According to PBEsol + non-self-consistent spin-orbit coupling on rescaled r2SCAN geometries, a freestanding 1.19 nm (110) film of ZrSi₂ in Cmcm (20 atomic layers, both faces Si-terminated and cut 0.37 Å above the next Si layer, 300 K, current along [001]) (remark: not checked against measurements) has a ballistic conductance per width (Fermi level shifted by -0.2 eV) of 4.34 G₀/nm, a ballistic conductance per width (Fermi level shifted by -0.1 eV) of 3.59 G₀/nm, a ballistic conductance per width (Fermi level shifted by +0.1 eV) of 4.38 G₀/nm and a ballistic conductance per width (Fermi level shifted by +0.2 eV) of 4.41 G₀/nm.
At the PBEsol on rescaled r2SCAN geometries level, a freestanding 1.24 nm (010) film of TiSi₂ in Fddd (with a the shortest axis and c the longest, 18 atomic layers, both faces Si-terminated and cut 0.72 Å above the next Ti layer, with 4.9 Cl atoms/nm² adsorbed in an ordered layer on the top face, 300 K, current along [100]) (remark: not checked against measurements) shows a ballistic conductance per width of 7.34 G₀/nm, a ballistic conductance per cross-sectional area of 0.462 ×10¹⁵ S/m², a ratio to the bulk's ballistic conductance per area of 0.688, a ratio to the bulk's conductivity (at the same constant relaxation time) of 0.459 and a ratio to the clean film's ballistic conductance (along the same crystal direction) of 0.783.